DFT results

compound & symmetry & system & functional & result \\
\hline
VSnS$_2$Se$_2$ & P3m1, No. 156 & +0.8% (0001) biaxial strain & LDA & average volume per atom 20.7 Å³ per atom \\
Rb2SnF6 & Fm-3m & - & r2SCAN0 & calculated minimum direct band gap 9.226 eV \\
Zr4CP4 & I4/mmm & +1.5% biaxial strain in the (001) plane, other dimensions held & SevenNet-0 (machine-learned potential) & min. optical phonon freq. at Γ (imag. as negative) 37.25 1/cm \\
Na$_4$FeO$_3$ & Cc, No. 9 & - & LDA+U & net magnetization 0.50 μB per atom \\
MgB$_2$Br$_8$ & P$\bar{3}$m1, No. 164 & - & PBE+D3(BJ) & m$_e$* 0.57 m_0 \\
ordered Mg$_{0.2}$Zn$_{0.8}$S$_{0.8}$Se$_{0.2}$ & R3m, No. 160 & - & PET-MAD-S 1.6 (machine-learned potential) & E$_f$ -1.11 eV per atom \\
CoPtPd$_2$Si$_4$ & Pm, No. 6 & - & PBE & average volume per atom 14.3 Å³ per atom \\
CdBe4SSe4 & Imm2 & - & PBEsol & average volume per atom 18.1 Å³ per atom \\